First-principles data

Task: estimate the r²SCAN result for an In atom (with a share of the trapped electrons; neighbours O at 2.06, 2.10, 2.24 and 2.60 Å; nearest metal In at 2.78 Å; 4.71 Å from the defect) at interstitial H (charge -1; as a hydroxyl; nearest metals Zn at 2.3 Å, Zn at 2.6 Å, In at 2.9 Å, In at 3.0 Å and In at 3.3 Å) in reduced-density amorphous InGaZnO4 (ρ = 5.24 g cm⁻³) (remark: not checked against measurements; a learned potential made the glass; metals trap two of the electrons, and in HSE06 such forms are almost never as stable as charge +1; without the cell's charged background, about 0.2 eV higher per unit of positive charge; with the core hole its sign may differ).
Answer: In 1s binding energy shift without final-state effects, relative to the In average in the defect-free film 0.74 eV and defect-induced initial-state shift in the In 1s binding energy of the same atom -0.37 eV